Formula & Space group & System & Functional & Remark & Atomic volume [Å3/atom] \\
\hline
CH4 & I-43m & at 1 GPa & rVV10 & doubtful: two programs disagree under rVV10 & 8 \\